DFT results

PET-MAD-S 1.6 (machine-learned potential) predicts that FrLuSe₂ (#194) has a Voigt–Reuss–Hill shear modulus of 19.60 GPa, an E_VRH of 49.27 GPa, an elastic stiffness c11 of 65.72 GPa, an elastic stiffness c12 of 19.27 GPa, an elastic stiffness c13 of 16.37 GPa and an elastic stiffness c33 of 68.85 GPa.
DFT (PBEsol) predicts that MgYZnGa (F-43m) has a Voigt–Reuss–Hill shear modulus of 37.47 GPa, an E_VRH of 94.19 GPa, an elastic stiffness c11 of 105.6 GPa, an elastic stiffness c12 of 44.04 GPa, an elastic stiffness c44 of 42.72 GPa and a Poisson's ratio νH in the Hill approximation of 0.257.
PET-OMAD-S (machine-learned potential) predicts that half-Heusler LiMgBi has a Voigt–Reuss–Hill shear modulus of 20.83 GPa, an E_VRH of 50.95 GPa, an elastic stiffness c11 of 52.87 GPa, an elastic stiffness c12 of 19.52 GPa, an elastic stiffness c44 of 24.18 GPa and a Poisson's ratio νH in the Hill approximation of 0.223.
SevenNet-l3i5 (machine-learned potential) gives CdGaSbSe (R3m) a Voigt–Reuss–Hill shear modulus of 15.90 GPa, an E_VRH of 41.88 GPa, an elastic stiffness c11 of 60.08 GPa, an elastic stiffness c12 of 27.04 GPa, an elastic stiffness c13 of 24.72 GPa and an elastic stiffness c33 of 70.10 GPa.
PET-MAD-S 1.6 (machine-learned potential) gives LuYTl₂Te₃S (#6) a Voigt–Reuss–Hill shear modulus of 20.53 GPa, an E_VRH of 50.49 GPa, a Poisson's ratio νH in the Hill approximation of 0.230, a polycrystalline longitudinal sound velocity of 2.898 km s⁻¹, a transverse wave speed cT in a polycrystalline solid of 1.717 km s⁻¹ and a Debye characteristic temperature from elastic data of 177.6 K.
MACE-MPA-0 (machine-learned potential) gives MnPd₂ (#71) (remark: not the ground state) a Voigt–Reuss–Hill shear modulus of 48.65 GPa, an E_VRH of 130.6 GPa, a Poisson's ratio νH in the Hill approximation of 0.343, a polycrystalline longitudinal sound velocity of 4.592 km s⁻¹, a transverse wave speed cT in a polycrystalline solid of 2.247 km s⁻¹ and a Debye characteristic temperature from elastic data of 302.1 K.
PET-OMat-S (machine-learned potential) gives ZrCuSn (#187) a Voigt–Reuss–Hill shear modulus of 58.23 GPa, an E_VRH of 147.7 GPa, a relative total energy (P63mc phase taken as zero) of 26.96 meV per atom, a Poisson's ratio νH in the Hill approximation of 0.268, a polycrystalline longitudinal sound velocity of 4.814 km s⁻¹ and a transverse wave speed cT in a polycrystalline solid of 2.710 km s⁻¹.
SevenNet-l3i5 (machine-learned potential) predicts that Ag2InSn (Amm2) has a Voigt–Reuss–Hill shear modulus of 8.15 GPa, an E_VRH of 23.36 GPa, a Poisson's ratio νH in the Hill approximation of 0.433, a polycrystalline longitudinal sound velocity of 2.871 km s⁻¹, a transverse wave speed cT in a polycrystalline solid of 0.989 km s⁻¹ and a Debye characteristic temperature from elastic data of 118.8 K.
DFT (PBEsol) gives SrCaGe2TeS3 (Pm) a Voigt–Reuss–Hill shear modulus of 20.24 GPa, an E_VRH of 51.23 GPa, a Poisson's ratio νH in the Hill approximation of 0.265, a polycrystalline longitudinal sound velocity of 3.901 km s⁻¹ and a transverse wave speed cT in a polycrystalline solid of 2.205 km s⁻¹.
DFT (PBEsol) predicts that Na₃LiSn₂O₆ (#1) has a Voigt–Reuss–Hill shear modulus of 26.41 GPa, an E_VRH of 69.19 GPa, a Γ-point frequency of the computational cell's topmost phonon branch of 670.1 cm^-1, a Poisson's ratio νH in the Hill approximation of 0.310, a polycrystalline longitudinal sound velocity of 4.876 km s⁻¹ and a transverse wave speed cT in a polycrystalline solid of 2.560 km s⁻¹.
PET-OMAD-S (machine-learned potential) predicts that InAlS₃ (#161) has a Voigt–Reuss–Hill shear modulus of 38.96 GPa, an E_VRH of 101.5 GPa, an elastic stiffness c11 of 149.3 GPa, an elastic stiffness c12 of 69.78 GPa, an elastic stiffness c13 of 51.82 GPa and an elastic stiffness c33 of 132.1 GPa.
PBE0 predicts that MnBeZn2O4 (I-42m) has a Voigt–Reuss–Hill shear modulus of 57.74 GPa, an E_VRH of 154.2 GPa, an elastic stiffness c11 of 215.4 GPa, an elastic stiffness c12 of 134.0 GPa, an elastic stiffness c13 of 133.6 GPa and an elastic stiffness c33 of 176.0 GPa.
MACE-MPA-0 (machine-learned potential) predicts that TaNb₂Pt₃ (#123) has a Voigt–Reuss–Hill shear modulus of 110.2 GPa, an E_VRH of 288.0 GPa, an elastic stiffness c11 of 415.4 GPa, an elastic stiffness c12 of 149.4 GPa, an elastic stiffness c13 of 167.4 GPa and an elastic stiffness c33 of 438.7 GPa.
PET-OMAD-S (machine-learned potential) predicts that CaCd5 (P6/mmm) has a Voigt–Reuss–Hill shear modulus of 25.82 GPa, an E_VRH of 66.73 GPa, an elastic stiffness c11 of 83.95 GPa, an elastic stiffness c12 of 33.14 GPa, an elastic stiffness c13 of 36.14 GPa and an elastic stiffness c33 of 106.9 GPa.
MACE-MPA-0 (machine-learned potential) gives TiPdAl (#194) a Voigt–Reuss–Hill shear modulus of 46.50 GPa, an E_VRH of 124.5 GPa, an elastic stiffness c11 of 250.2 GPa, an elastic stiffness c12 of 116.7 GPa, an elastic stiffness c13 of 83.43 GPa and an elastic stiffness c33 of 147.1 GPa.
PET-OMAD-S+D3(BJ) (machine-learned potential) predicts that SrB₂Te₄ (#66) has a Voigt–Reuss–Hill shear modulus of 22.98 GPa, an E_VRH of 57.12 GPa, a Poisson's ratio νH in the Hill approximation of 0.243, a polycrystalline longitudinal sound velocity of 3.435 km s⁻¹, a transverse wave speed cT in a polycrystalline solid of 2.001 km s⁻¹ and a Debye characteristic temperature from elastic data of 224.2 K.